Calculated properties

- Cd2Sn2PSb3 (C2): PBEsol+D3(BJ) calculated band gap 0.00 eV